DFT results

When a free-standing 0.75 nm thick (111) film of Mo3Al in Pm-3n (11 atomic layers, both faces Al-terminated) is calculated with PBEsol on rescaled r²SCAN geometries, the N(E$_{F}$) is 0.821 states/(eV atom).

When H diffusion away from the bulk at the Si-terminated CoSi$_{2}$(111) surface (the most weakly bound atom of an adsorbed layer of 10.1 H atoms/nm² (5 per cell), with the others left on the surface, from its most stable site 2.58 to 5.16 Å deep to that up to 2.58 Å deep, no tunneling) is calculated with BEEF-vdW + harmonic transition-state theory on rescaled rev-vdW-DF2 geometries and vibrations (remark: not checked against measurements; the thin clean slab is slightly more stable with its upper planes slid), the common logarithm of the first-order rate constant (s⁻¹) at 200 °C is 10.5, the common logarithm of the first-order rate constant (s⁻¹) at 300 °C is 10.9 and the common logarithm of the first-order rate constant (s⁻¹) at 400 °C is 11.3.

We ran r²SCAN+rVV10 on AlMe3 adsorbed on bare Ge(111), with adatoms and rest atoms (2×2) (coverage 0.60 per nm², intact) (remark: at best metastable, as a reacted form is lower in r2SCAN+rVV10) and found that its E$_{def}$,surf is 0.07 eV, its adsorbate deformation energy is 0.30 eV, its E$_{int}$ between the deformed adsorbate and surface is -1.33 eV and its ΔE$_{c}$,nl on adsorption (nonlocal dispersion term) is -0.30 eV.

We ran r2SCAN on a Zn atom (bonded to 5 O; 3.78 Å from the defect) at an O vacancy (charge +2; the missing O was bonded to 2 In and 1 Ga; nearest metals Ga at 2.2 Å, In at 2.5 Å, In at 2.6 Å, Ga at 3.1 Å and In at 3.4 Å) in amorphous 1:4:1 indium-gallium-zinc oxide (remark: not checked against measurements; a learned potential made the glass; without the cell's charged background, about 0.2 eV higher per unit of positive charge; with the core hole its sign may differ) and found that its Zn 1s binding energy shift in the initial-state approximation, relative to the Zn mean in the pristine film is 0.18 eV and its Zn 1s BE shift (initial state only, same atom, defective minus pristine) is 0.10 eV.

When an O atom (bonded to 1 In, 1 Ga and 1 Zn; 3.14 Å from the defect) at interstitial H (charge +1; as a hydroxyl; nearest metals Ga at 2.4 Å, In at 2.6 Å, Zn at 3.2 Å, Zn at 3.4 Å and Ga at 3.8 Å) in amorphous InGaZnO$_{4}$ with a low mass density of 5.24 g cm⁻³ is calculated with LAK on r²SCAN geometries (remark: such values missed their lab check; a learned potential made the glass; the structure isn't a minimum in HSE06), the ¹⁷O NMR quadrupolar coupling parameter C_Q is 3.79 MHz.

We ran LDA on Al-substituted polar orthorhombic ZrO$_{2}$ with Al on 6.25% of cation sites and 1.56% of the O sites vacant to compensate it (σ = 0, Zr$_{30}$Al$_{2}$O$_{63}$ SQS (one configuration), lowest path found for P reversal of 32 f.u., no constraint on the path) (remark: not checked against measurements) and found that its activation barrier for ferroelectric switching is 26.4 meV per formula unit.

When lanthanum-substituted HfO$_{2}$ in the polar oIII phase (Pca2_1, 12.5 cat.% dopant aggregated on neighboring cation sites, compensated by V_O on 3.12% of the O sublattice) (unstrained Hf$_{28}$La$_{4}$O$_{62}$ supercell) is calculated with PBEsol (remark: not checked against measurements; the polar phase is strongly distorted; uncertain, as one strain is very soft), the B$_{VRH}$ is 204 GPa and the Hill-averaged shear modulus is 82 GPa.

We ran scalar-relativistic ωB97M-V on a free pair of neutral neon and lutetium atoms (lowest electronic state found, relative to the separated-atom limit) (remark: not checked against measurements) and found that its E$_{int}$ at R = 3.25 Å is 0.037 eV.

When loss of one Cl atom from adsorbed AlBr$_{2}$Cl to the surface, forming AlBr$_{2}$* and Cl*, on Al-terminated Al$_{3}$Ta(110) is calculated with r²SCAN+rVV10//rev-vdW-DF2 (remark: the same calculation in rev-vdW-DF2 missed its lab check; no saddle was found on the path; the top lies below the separated reactants or products), the barrier along the proposed path, relative to the adsorbed reactant is 0.39 eV and the peak energy of the proposed reaction pathway with respect to the gaseous reactant is -2.13 eV.

We ran PBEsol on the band of the Si-H stretch of SiH bonded to three Ge (mixed with the Si-H stretch of SiH bonded to two Ge and Si; one mode per cell) at the reacting site before the step Si-H* + Hf(NMe2)4 → Si-Hf(NMe2)3* + HNMe2 on hydrogen-covered (100) face of Si$_{0.5}$Ge$_{0.5}$ (2×1 phase, one H bound to each dimer atom) (1.2 nm² supercell) (remark: one random arrangement of the alloy) and found that its average length of the stretching bonds is 1.506 Å.

We ran PBEsol on HSE06 geometries on interstitial gallium in zinc blende GaP (charge +2, spin 1/2, about Td symmetry, nucleus: Ga with 4 P at 2.33 to 2.47 Å and 1 Ga at 2.87 Å, 2.87 Å from the atom with the most spin, mean of 6 alike) and found that its site spin magnetisation (Voronoi-cell integration) is 0.016 electrons.

We ran PW6B95-D3(BJ)//ωB97X-D3(BJ) on the gas-phase reaction SiCl3(CH2CH2CH3) + Si(NH2)(OSiH3)3 → SiCl2(NH2)(CH2CH2CH3) + SiCl(OSiH3)3 (second reactant: a molecular model of an amino group on oxide; surface modeled: silicon oxynitride) (remark: not checked against measurements) and found that its TS enthalpy at 298 K relative to separated reactants (singlet pathway, step 2 of 2) is 35.7 kJ mol⁻¹.

We ran r2SCAN on a substitutional tin impurity at the hafnium site in m-HfO$_{2}$ (M$_{tot}$ = 1 μ_B at q = -1, M$_{tot}$ = 0 μ_B at q = -2) (remark: one charge is never the lowest (negative U); this method missed its lab check) and found that its (2-/-) level relative to the valence band maximum is 3.63 eV and its (2-/-) level's depth below the conduction band minimum is 0.95 eV.

We ran r²SCAN ΔSCF on r²SCAN+rVV10 geometries on an F atom (in F3Si; bonded to Si) of reacted SiF4 (split into F3Si (on W) and F (on W)) on adsorbate-free W(110) (surface coverage 0.88 nm⁻²) (remark: its lab check passed, but had no case like this; other products may be lower) and found that its E$_{B}$(F 1s) (E$_{F}$ = 0, calibrated to one experimental line) is 685.84 eV.

We ran ωB97X-D3(BJ) on gaseous CHFI2 (name: fluorodiiodomethane) and found that its C–H interatomic distance is 1.086 Å, its C–F interatomic distance is 1.357 Å, its C(center)–I(ligand) distance is 2.119 Å, its angle between the C–F and C–H bonds is 109 degrees, its angle between the C–F and C–I bonds is 110 degrees and its angle between the C–H and C–I bonds is 108 degrees.

When the etch step NF3(g) → F (on 1 Ti) + F (on 2 Ti) + NF (on 1 O), which frees NOF (NF3 breaking its N-F bond) on bare anatase TiO2(101) (1.16 nm² cell) is calculated with ωB97M-V//r²SCAN+rVV10 (remark: not checked against measurements), the adsorption energy before reaction (negative if bound) is -0.43 eV and the reaction energy with the separated reactants as the zero of energy is -3.88 eV.